Computed values

compound	case	theory	remark	rise in G at 25 °C evaluated between the same two points as the ωB97M-V barrier [kJ/mol]
aqueous-phase oxidation of Si(OH)F-Si at its Si-Si bond (edge site, H-passivated Si10 cluster, (100) model) by H$_{2}$O$_{2}$ with NH$_{3}$	3 extra explicit H2O, preassociated etchant at 1 mol/L, multistep oxidation	B3LYP-D4/C-PCM	this method missed its lab check; a lower path may exist	46.8
cleavage of the SiH-Si back bond (the Si-Si bond) by aqueous OH⁻ and N(CH$_{3}$)$_{4}$⁺ at a corner of a ten-atom Si cluster capped with H, representing a Si(111) face	1 M pre-complexed etchant, +3 explicit H2O, associative route	B3LYP-D4/C-PCM	this method missed its lab check	64.7
aqueous Si(SiH$_{3}$)$_{3}$–F + H$_{3}$O⁺ acid hydrolysis reaction (Si–F cleavage, cluster model of Si following a halogen etch)	direct reaction in 1 M etchant without forming an adduct, 2 extra explicit solvent waters	B3LYP-D4/C-PCM	this method missed its lab check; probably too high, as the hydronium must stay beside the bond	83.2
aqueous Si-Cl scission on post-halogen-etch Si (Si(SiH$_{3}$)$_{3}$-Cl cluster) with F⁻ as the attacking species	3 additional explicit water molecules, 1 M etchant, associative mechanism	B3LYP-D4/C-PCM	this method missed its lab check; rough, as its top isn't a saddle	39.6
hydrolysis of the Si–O bond of Si(OH)$_{3}$-OH in aqueous solution	associative mechanism, in pure water, 4 extra water molecules treated explicitly	B3LYP-D4/C-PCM	this method missed its lab check	88.7
HF-assisted hydrolysis of the Si–N bond in the silicon nitride cluster model Si(NH$_{2}$)$_{2}$(OH)-NHSiH$_{3}$ in aqueous solution	3 additional explicit water molecules, 1 M etchant, associative mechanism	B3LYP-D4/C-PCM	this method missed its lab check; probably overstates the barrier, as another protonated group would leave first; ωB97M-V's Si-N barriers are far below those from measured etch rates	51.1
acid hydrolysis of the Al–As bond in the AlAs cluster model Al(OH)$_{2}$(H$_{2}$O)-AsH$_{2}$ by aqueous H$_{3}$O⁺	hydrolysis in 1 M etchant with 3 extra explicit solvent waters	B3LYP-D4/C-PCM	this method missed its lab check; the metal has fewer neighbors than in many solids, so may react far more easily than its film; the metal may hold too few waters; ωB97M-V's barriers on metals are below measured ones	71.4
wet-etch cleavage of the Hf–O bond of Hf(OH)$_{3}$–OAl(OH)$_{2}$(H$_{2}$O) (doped/mixed HfO$_{2}$ cluster model) by OH⁻(aq)	hydrolysis in 1 M etchant with 3 extra explicit solvent waters	B3LYP-D4/C-PCM	this method missed its lab check; the metal has fewer neighbors than in many solids, so may react far more easily than its film; the metal may hold too few waters; ωB97M-V's barriers on metals are below measured ones; forms with a further bridge, which can be much lower, were left out	50.7
aqueous oxidation of the Ge-Ge bond of Ge(OGeH3)3-GeH3 (a cluster model of germanium under its native oxide) by H2O2	3 extra explicit H2O, [etchant] = 1 M, multistep oxidation pathway	B3LYP-D4/C-PCM	this method missed its lab check; ωB97M-V's barriers for Ge and SiGe are far above those from measured etch rates	104.7
the aqueous cleavage of the Si-O bond of Si(OH)F2-OH by water	3 further explicit waters, in pure water, associative path	B3LYP-D4/C-PCM	this method missed its lab check	23.9
HF-induced Sc–O bond scission in Sc(OH)$_{2}$(H$_{2}$O)-OSi(OH)$_{3}$ (a cluster representing scandium silicate) in water	1 M etchant, 3 more waters treated explicitly, bond from the metal to the incoming group forms first	B3LYP-D4/C-PCM	this method missed its lab check; the metal has fewer neighbors than in many solids, so may react far more easily than its film; the metal may hold too few waters; ωB97M-V's barriers on metals are below measured ones; forms with a further bridge, which can be much lower, were left out	57.1
the aqueous cleavage of the Ga-O bond of Ga(OH)2(H2O)-OSn(OH)3 (a cluster model of an oxide of In, Ga, Zn or Sn, such as IGZO or ITO) by HF with H3O⁺	3 further explicit waters, etchant at 1 mol/L, its parts already together, a path on which the metal first binds the new group	B3LYP-D4/C-PCM	this method missed its lab check; the metal has fewer neighbors than in many solids, so may react far more easily than its film; the metal may hold too few waters; ωB97M-V's barriers on metals are below measured ones; forms with a further bridge, which can be much lower, were left out	48.4
the aqueous cleavage of the V-O bond of VO(OH)2-OVO(OH)2 (a cluster model of V2O5) by HF with H3O⁺	3 further explicit waters, etchant at 1 mol/L, its parts already together, a path on which the metal first binds the new group	B3LYP-D4/C-PCM	this method missed its lab check; the metal has fewer neighbors than in many solids, so may react far more easily than its film; the metal may hold too few waters; ωB97M-V's barriers on metals are below measured ones; forms with a further bridge, which can be much lower, were left out	35.1
Si-Si bond-cleavage reaction of SiH(OH)-SiH$_{2}$ in the ring SiH(OH)(SiH$_{2}$)$_{5}$ with HF$_{2}$⁻ in aqueous medium (a-Si cluster model)	3 additional explicit water molecules, 1 M etchant, associative mechanism	B3LYP-D4/C-PCM	this method missed its lab check	78.6
Hf–N bond cleavage in Hf(OH)$_{3}$-NHHf(OH)$_{3}$ (a cluster model of an oxidized hafnium nitride surface) by OH⁻ in aqueous solution	hydrolysis in 1 M etchant with 3 extra explicit solvent waters	B3LYP-D4/C-PCM	this method missed its lab check; the metal has fewer neighbors than in many solids, so may react far more easily than its film; the metal may hold too few waters; ωB97M-V's barriers on metals are below measured ones; forms with a further bridge, which can be much lower, were left out	49.2
wet-chemical oxidation of the Ge-Si bond in SiGe (GeH(SiH$_{3}$)$_{2}$-SiH$_{3}$ cluster) by F⁻-containing aqueous H$_{2}$O$_{2}$	3 extra explicit H2O, preassociated etchant at 1 mol/L, multistep oxidation	B3LYP-D4/C-PCM	this method missed its lab check; ωB97M-V's barriers for Ge and SiGe are far above those from measured etch rates	99.7